Calculated properties

We ran harmonic transition-state theory on RPBE//rev-vdW-DF2 on the elementary step Al(C2H5)3Br* + TiBr3* → Al(C2H5)2Br* + Ti(C2H5)Br3* on the Al-terminated (110) surface of γ-TiAl and found that its base-10 logarithm of the per-site reverse rate constant in s⁻¹ at 300 °C and unit coverages is 5.0.
When the reaction C2H6* → 2 CH3* on Mo/N-terminated β-Mo2N(001) is calculated with harmonic transition-state theory on RPBE//rev-vdW-DF2, the base-10 logarithm of the per-site reverse rate constant in s⁻¹ at 300 °C and unit coverages is -7.0 and the log10 of the reaction probability per incident gas molecule at 300 °C is -27.0.
When the reaction Sc(cyclo[CCHCHCHCH])* → Sc* + cyclo[CCHCHCHCH]* on Al/Sc-terminated Al3Sc(111) precovered with 13.8 Al per nm² (1.16 nm² cell) is calculated with harmonic transition-state theory on r2SCAN+rVV10//rev-vdW-DF2 (remark: the same calculation in rev-vdW-DF2 missed its lab check on clean surfaces' barriers; DFT didn't follow the whole path), the base-10 logarithm of the per-site reverse rate constant in s⁻¹ at 300 °C and unit coverages is 9.9.
We ran harmonic transition-state theory on optB88-vdW//rev-vdW-DF2 on the reaction CuCl* + H* → Cu* + HCl* on Al-terminated θ-CuAl2(001) (remark: the same calculation in rev-vdW-DF2 missed its lab check on barriers; the surface itself rearranges) and found that its base-10 logarithm of the per-site reverse rate constant in s⁻¹ at 300 °C and unit coverages is 11.6.
We ran harmonic transition-state theory on RPBE//rev-vdW-DF2 on the reaction SiH3I* → SiH2I* + H* on Si-terminated TaSi2(10-12) (remark: it probably has a faster way to split; the saddle is mainly another motion than the bond's breaking) and found that its base-10 logarithm of the per-site reverse rate constant in s⁻¹ at 300 °C and unit coverages is 6.0 and its log10 of the reaction probability per incident gas molecule at 300 °C is -6.0.
When Ni/Si-terminated NiSi(111): SiHOC(CH3)(CHC(CH3)(O))* -> SiOC(CH3)(CHC(CH3)(O))* + H* is calculated with harmonic transition-state theory on RPBE//rev-vdW-DF2 (remark: the surface itself rearranges; the saddle has no imaginary mode on a rigid slab; the saddle is mainly another motion than the bond's breaking), the base-10 logarithm of the per-site reverse rate constant in s⁻¹ at 300 °C and unit coverages is 0.0.
When the reaction cyclo[CH2CH2CH2CH2CH2CH2]* → cyclo[CH2CH2CH2CH2CH2CH]* + H* on Si-terminated hexagonal MoSi2(10-11) is calculated with harmonic transition-state theory on RPBE//rev-vdW-DF2, the base-10 logarithm of the per-site reverse rate constant in s⁻¹ at 300 °C and unit coverages is -1.5 and the log10 of the reaction probability per incident gas molecule at 300 °C is -20.3.
We ran harmonic transition-state theory on optB88-vdW//rev-vdW-DF2 on the reaction Mo((CH3)3CN)Cl* → Mo((CH3)3CN)* + Cl* on Mo(110) (remark: the same calculation in rev-vdW-DF2 missed its lab check on barriers; a bond is so stretched that an adsorbate may be little more than its pieces; a ligand is bound by another atom than usual) and found that its base-10 logarithm of the per-site reverse rate constant in s⁻¹ at 300 °C and unit coverages is 7.6.
When the reaction between an adsorbed hydrogen atom and adsorbed Ta(CH3CH(CH2)CH3)F4 yielding surface-bound TaF4 and CH3CH(CH3)CH3 on the aluminum-terminated Al3Ta(110) surface is calculated with harmonic transition-state theory on rev-vdW-DF2 (remark: this method missed its lab check on barriers), the base-10 logarithm of the per-site reverse rate constant in s⁻¹ at 300 °C and unit coverages is 2.6.
We ran harmonic transition-state theory on optB88-vdW//rev-vdW-DF2 on the dissociation of adsorbed Mo(N(CH3)2)4 into adsorbed Mo(N(CH3)2)3 and N(CH3)2 on Si-terminated Mo3Si(110) (remark: the same calculation in rev-vdW-DF2 missed its lab check on barriers; no saddle was found on the path) and found that its base-10 logarithm of the per-site reverse rate constant in s⁻¹ at 300 °C and unit coverages is -11.3 and its log10 of the reaction probability per incident gas molecule at 300 °C is 0.0.
We ran harmonic transition-state theory on r2SCAN+rVV10//rev-vdW-DF2 on the surface reaction Al(CH3)3Cl_ads → Al(CH3)2Cl_ads + CH3_ads on Al3Ti(110), Al termination (remark: the same calculation in rev-vdW-DF2 missed its lab check on barriers; an adsorbate has partly split) and found that its base-10 logarithm of the per-site reverse rate constant in s⁻¹ at 300 °C and unit coverages is 5.8.
We ran harmonic transition-state theory on rev-vdW-DF2 on the elementary step AlH2(hfac)* → hfac* + AlH2* over Rh(111) (hfac: hexafluoroacetylacetonate) (remark: this method missed its lab check on barriers; a bond is so stretched that an adsorbate may be little more than its pieces; only an estimate, as no saddle converged) and found that its base-10 logarithm of the per-site reverse rate constant in s⁻¹ at 300 °C and unit coverages is 8.3.